First-principles data

When Cu at the Σ17 (530)[001] symmetric tilt grain boundary in bcc Mo (substituting for Mo, 3.46 solute atoms per nm²) is calculated with LAK + Landauer transport (remark: the same calculation in r2SCAN missed its lab check on pure metals' clean boundaries; may not be converged), the impurity-induced excess boundary resistance (resistance × area) is -0.087 fΩ m², the area-specific resistance is 0.850 fΩ m², the mean reflection coefficient for electrons is 49.6 % and the area-normalised Landauer conductance, G/A is 0.5833 ×10¹⁵ S/m².
When C incorporated on the Si sublattice (CSi) in CaSi$_{2}$ (R-3m) (6c silicon site, first neighbor another silicon atom 2.38 Å away) is calculated with RPBE + defect scattering theory (remark: not checked against measurements), the orientationally averaged specific residual resistivity (dilute limit) is 43.8 μΩ cm per at.%.
We ran PBEsol ΔSCF on r²SCAN+rVV10 geometries on a C atom (bonded to H, C and N, and to Ru of the surface) of intact adsorbed pyridine on clean RuAl(110) slab (areal coverage of 1.00 per square nanometer) (remark: not checked against measurements) and found that its core-level C 1s binding-energy shift (relative to C bonded to H, N and C in gaseous pyridine, after adding the adsorbate-free surface's work function) is -1.55 eV.
When a shorted capacitor of polar (Pca21) Hf0.5Zr0.5O2 (001) between Mo(110) electrodes (8 cation planes thick, ordered alloy, bcc Mo strained to fit the film, abrupt single-domain model, polarization counted from cubic fluorite, with 1/6 O added for each outermost cation at its top interface, polarized toward the top interface) is calculated with r²SCAN+rVV10 (remark: the same calculation in HSE06 missed its lab check), the electron barrier Φ$_{e}$ at the interface with negative bound polarization charge is 1.65 eV, the Φ$_{n}$ (P pointing toward the interface) is 1.54 eV, the Φ$_{p}$ (P pointing away from the interface) is 2.97 eV and the φ$_{Bp}$ at the interface where P points from the film into the electrode is 3.08 eV.
We ran RPBE//rev-vdW-DF2 on the dissociation of adsorbed CH$_{3}$CHCH into adsorbed CH$_{3}$CCH and H on the Co/Si-terminated CoSi$_{2}$(110) surface and found that its activation energy (E$_{a}$) relative to the adsorbed reactant state is 0.86 eV.
When an In atom (neighbours O at 2.09, 2.14, 2.17, 2.19 and 2.21 Å; nearest metal Ga at 3.12 Å; 2.58 Å from the defect) at an O vacancy (charge +1; the missing O was bonded to 1 In and 2 Ga; nearest metals Ga at 1.9 Å, In at 2.6 Å, Ga at 2.8 Å, In at 3.2 Å and Ga at 3.5 Å) in amorphous multicomponent oxide with In, Ga and Zn cations in a mole ratio of 2:3:1 is calculated with HSE06 on r²SCAN geometries (remark: a learned potential made the glass; it may ionize in a larger cell; this form is never the stable one in HSE06), the s-projected atomic spin population (PAW sphere) is 0.012 electrons, the p-projected spin density integrated over the atomic PAW sphere is 0.007 electrons and the l = 2 spin population in the atom's PAW augmentation sphere is 0.003 electrons.
When HfO$_{2}$:(Ta,N) in the polar Pca2₁ phase, 12.5% cation-site Ta and 6.25% anion-site N (zero external stress, random alloy modelled by one Hf$_{28}$Ta$_{4}$O$_{60}$N$_{4}$ SQS) is calculated with HSE, the one third of the trace of the static dielectric tensor at fixed strain is 22.5, the low-frequency dielectric constant along [100], the long axis, at constant strain is 19.8, the low-frequency dielectric constant along [010], clamped cell is 23.7 and the static dielectric constant parallel to the polarization axis c at constant strain is 24.1.
When an ordered monolayer of the alcohol C4H10O (R-OH → RO* + H*, R = butyl, H* on a surface anion) on clean monoclinic HfO$_{2}$(001) (packing density 3.79 molecules/nm², 1 per supercell) is calculated with rev-vdW-DF2 (remark: this kind of calculation missed its lab check), the film thickness from the topmost atom of the uncoated substrate to the topmost atom of the monolayer, ignoring hydrogen is 3.6 angstrom.